Computed values

ZnInGaO4 (space group R3m), In vacancy, ordered model, charge -3, no free-carrier scattering, 1e20 defects/cm³, 300 K, relaxation-time approximation
functional: HSE06 (partly with r2SCAN force constants) + T-matrix and Boltzmann transport
remark: the same calculation in r2SCAN missed its lab check on dopants that give free carriers; the defect's scattering is probably a little low; the real, disordered material conducts heat much less well; a lower structure may have been missed; this charge state may not be the stable one
phonon frequency at 50% cumulative lattice thermal conductivity: 1.3 THz
phonon MFP at 50% thermal conductivity accumulation: 200 nm

amorphous SiO2 surface with an OH density of 4.1 nm⁻², reaction O-H* + Al(iBu)3 → O-Al(iBu)2* + isobutane (Al(iBu)3 = triisobutylaluminium), 1.45 nm² cell
functional: r2SCAN+rVV10
remark: not checked against measurements; one patch of a glass that a learned potential made; the reference surface relaxed to a lower form; the slab has a lower form
reaction energy from the separated reactants to the adsorbed products: -2.98 eV
overall energy change of reaction from isolated reactants to isolated products: -2.65 eV
ΔE_rxn (separated reactants → separated products, surface annealed): -2.78 eV
energy of desorption of the volatile product: 0.32 eV